Computed values

formula  symmetry  functional  bulk modulus [GPa]
CuRu7  Fm-3m, #225  GFN1-xTB (tight binding)  188